crystal; space group; functional; formation enthalpy [eV per atom]
PaGeV2O8; Cmm2; r2SCAN+U; -2.7
KScCl2F2; P4/mmm, No. 123; r2SCAN; -3.2
Li3Ni2PtO6; C2/m, No. 12; r2SCAN+U; -1.5
SrPt2Al5; Immm, No. 71; r2SCAN; -0.9